Simulation summary

* alpha-quartz SiO<sub>2</sub> (P3<sub>2</sub>21): r2SCAN+rVV10 compression modulus 43 GPa [experiment: bulk modulus 37 GPa (quartz, adiabatic)]
* monoclinic ZnMoO<sub>4</sub>: r2SCAN meta-GGA compression modulus 148 GPa
* Sc<sub>6</sub>Se<sub>2</sub>S<sub>3</sub> (C2/m): DFT (PBEsol) compression modulus 88 GPa
* CaHg<sub>3</sub> (P6<sub>3</sub>/mmc): r2SCAN+rVV10 compression modulus 50 GPa